| Crystal | Space group | Case | Functional | Remark | Result | measured |
|---|---|---|---|---|---|---|
| cubic CsHgCl3 | Pm-3m, #221 | - | GGA-PBEsol | - | lattice constant a 5.278 Å; density 4.969 g/cm³; mean distance to the nearest neighbour 2.857 Å; mean distance from Hg to its 6 nearest neighbours 2.639 Å | a = 5.45 Å (E2_1 (perovskite type), listed as cubic, diffraction) |
| (10-10)-oriented C1 Hf2 N2 Zr1 surface | P-3m1, #164 | d_slab = 11.3 Å | optB88-vdW | - | work function 4.03 eV | - |
| (11-20)-oriented Ti2 Zr1 surface | P-6m2, #187 | d_slab = 7.0 Å | DFT-LDA | doubtful: it includes the strain energy of another functional's geometry | surface energy 2.13 J/m2 | - |
| (001)-oriented Pt surface | Fm-3m, #225 | d_slab = 5.9 Å | GGA-PBE | - | work function 5.70 eV | Pt (fcc, Fm-3m): work function 5.65 eV (polycrystal) |
| (010)-oriented Ge1 Si1 W1 surface | Pmmn, #59 | d_slab = 8.0 Å | GGA-PBEsol | - | mean distance to the nearest neighbour 2.591 Å; distance between the film's outermost nuclei 6.914 Å; shortest distance between two atoms 2.510 Å | - |
| As4 S3 Se3 | - | neutral As-on-S antisite defect (AsS) (site 2 of 3) in a sheet, 30-atom supercell | GGA-PBE | doubtful | work function 5.08 eV | - |
| Br1 Cl1 Hf2 N2 | R3m, #160 | 2D sheet, 2L | PBE+D3(BJ) | - | calculated band gap 1.90 eV | - |
| La1 Rh1 Sb1 | P-62m, #189 | - | GGA-PBEsol | - | density of states within about 0.4 eV of the Fermi level 0.456 states/eV per atom | - |
| marcasite-type RuTe2 | Pnnm | Bi substituting for Ru, 1 in 8 | PET-OMat-S (machine-learned potential) | - | substitution energy 2.53 eV | - |
| Ga1 N3 Y2 | P3m1, #156 | O at the N position (ON) (next to 4 Y), on 1 of 12 sublattice sites | GGA-PBE | - | calculated widest gap near the Fermi level 0.841 eV; calculated gap between filled and empty levels 0.000 eV | - |
| (101)-oriented rutile-type SiO2 surface | - | d_slab = 9.0 Å | BKS (force field) | - | surface energy 3.67 J/m2 | SiO2 (phase not stated): mean surface energy 0.307 J/m² (silica) |
| 2H-WTe2 | - | 2D sheet, 3L | optB88-vdW | - | electron affinity 3.80 eV | - |
| Al1 N1 | - | thin film exposing the (110) face, approximately 11 Å thick, with B on the outermost Al sites | r²SCAN | - | electron affinity 4.97 eV | - |
| (100)-oriented orthorhombic NiGe surface | Pnma, #62 | d_slab = 10.6 Å | PW91 | doubtful: it includes the strain energy of another functional's geometry | surface energy 1.63 J/m2 | - |
| SrBaPbF6 | P3m1 | - | GGA-PBEsol | - | volume 17.4 Å³/atom | - |
| GaAl2As2P | Cm | - | MS2 | doubtful: it includes the strain energy of another functional's geometry | formation energy -0.55 eV/atom | - |